First-principles data

InCl2Br [Cm, #8] | r²SCAN | computed energy band gap: 3.66 eV